First-principles data

orthorhombic copper metagermanate was studied in LDA (remark: not the ground state), where its net magnetic moment equals 0.00 μB/atom.
The (110) facet of Ba-Mg-Ag compound Ba3MgAg2 (No. 123) (11.4 Å slab) was studied in r²SCAN, where its work function equals 2.33 eV.
ordered Mg0.5Cd0.25Zn0.25O(010) surface (No. 8) (8.3 Å slab) was studied in LDA (remark: doubtful: it includes the strain energy of another functional's geometry), where its surface energy equals 1.39 J/m2.
Ta4CN (C2/m) was studied in PBEsol, where its volume equals 13.4 Å³/atom.
Within r²SCAN, P substituting for Sb (5-fold site) in Sr2Ir4SnSb3 (C222) (1 in 9) is found to have a density of states within about 0.4 eV of the Fermi level of 0.535 states/eV per atom.
Within r²SCAN, a neutral Se-on-Te antisite (next to 4 Zn) in BeZn3SeTe3 (Cm) (32-atom cell, from the pure elements) is found to have a formation energy of -0.64 eV.
Within HSE06, ordered AgBTe0.25S0.25Se1.5 (No. 1) is found to have a median energy of the optical transitions of 5.641 eV.
Within r²SCAN, Nb3CN2 (No. 4) is found to have a density of states within about 0.4 eV of the Fermi level of 0.335 states/eV per atom.
Zr4Ga2BC (P2/m) was studied in mBEEF, where its density of states within about 0.4 eV of the Fermi level equals 0.463 states/eV per atom.
A neutral Va_Ca center (10-fold site) in Ca-Ag compound Ca5Ag (No. 12) (simulation box of 36 atoms) was studied in r²SCAN, where its density of states within about 0.4 eV of the Fermi level equals 0.996 states/eV per atom.
calcium europium bismuth antimonide (Ca3EuBi2Sb4) (No. 8) was studied in PET-OMat-S (machine-learned potential), where its highest zone-centre vibration of the computed cell equals 168.4 cm⁻¹ and its energy of mixing from Ca2BiSb2 and Eu2BiSb2 in the Immm structure equals 3.901 meV/atom.
A nanosheet of ordered Hf0.8Zr0.2S0.8Se1.2 (No. 8) (1 monolayer) was studied in HSE06+D3(BJ), where its ionization energy equals 6.35 eV.